DFT results

Crystal, Symmetry, Case, Theory, CBM depth below vacuum [eV], observed
1T-stannic selenide, P-3m1, "two-dimensional structure, layer count 1", PBEsol+D3, 5.33, SnSe2 (P-3m1): electron affinity 5.18 eV (n-type)